Calculated properties

Q: What does LAK on r2SCAN geometries give for an In atom (neighbours O at 2.09, 2.10, 2.15, 2.18 and 2.27 Å; nearest metal Ga at 3.15 Å; 2.42 Å from the defect) at an O vacancy (charge +1; the missing O was bonded to 2 In and 2 Zn; nearest metals Zn at 1.8 Å, In at 2.0 Å, Zn at 2.1 Å, In at 2.4 Å and Ga at 3.4 Å) in amorphous InGaZnO₄ cooled from the melt at 270 K/ps (remark: a learned potential made the glass; it may ionize in a larger cell; this form is never the stable one in HSE06)?
A: The s-projected atomic spin population (PAW sphere) is 0.006 electrons, the p contribution to the atom's net spin in its projector augmented-wave (PAW) sphere is 0.000 electrons and the l = 2 spin population in the atom's PAW augmentation sphere is 0.002 electrons.